First-principles data

the reactant complex of the gas-phase protolysis Si(OCH3)4 + HCOOH → Si(OCH3)3(OCHO) + CH3OH, singlet; ωB97X-D3(BJ); H–O distance (bond formed in the reaction) 1.70 Å; Mayer bond order of the new H–O bond made by the reaction 0.08
Co (cobalt) (Fm-3m, No. 225), H_i-O_i defect pair, 108-site supercell; r²SCAN; H–O distance in the lowest-energy configuration found 2.52 Å
Pt(acac)2 + SiH2Cl2 → Pt(SiHCl2)(acac) + Hacac (gas-phase silylation), Hacac: acetylacetone (enol), acac: acetylacetonate; ωB97X-D3(BJ); length of the newly formed H–O bond in the second product 1.01 Å; Mayer bond order of the new H-O bond in the second product 0.86
transition state of the gas-phase protolysis Ir(hfac)(CO)2 + HI → IrI(CO)2 + Hhfac, singlet path, step 1 of 2; Hhfac: hexafluoroacetylacetone (enol), hfac: hexafluoroacetylacetonate; ωB97X-D3(BJ); H–O distance (bond formed in the reaction) 2.66 Å; Mayer bond order of the new H–O bond made by the reaction 0.00